Calculated properties

theta-CuGa₂ was studied in r²SCAN with spin–orbit coupling (remark: not checked against measurements), where its ballistic conductance per unit area across the (001) plane equals 0.611 ×10¹⁵ S/m², its ballistic conductance per unit area across the (100) plane equals 0.779 ×10¹⁵ S/m², its ballistic conductance per unit area across the (110) plane equals 0.811 ×10¹⁵ S/m², its ballistic conductance per unit area across the (101) plane equals 0.753 ×10¹⁵ S/m², its ballistic conductance per unit area across the (111) plane equals 0.803 ×10¹⁵ S/m² and its average Sharvin conductance per unit area over all plane orientations equals 0.748 ×10¹⁵ S/m².

Within r2SCAN, a vacancy of O in α-quartz SiO2 (space group P3221) (charge +2) is found to have a Bader atomic charge at a single O site (distance to defect centre: 3.5 Å) of -1.58 e, a Bader atomic charge at a single Si site (distance to defect centre: 3.6 Å) of 3.15 e, a Bader atomic charge at a single O site (distance to defect centre: 3.7 Å) of -1.59 e, a Bader atomic charge at a single O site (distance to defect centre: 4.1 Å) of -1.61 e, an average Bader charge of 2 Si atoms 4.4 Å from the defect center of 3.21 e and a Bader atomic charge at a single O site (distance to defect centre: 4.4 Å) of -1.59 e.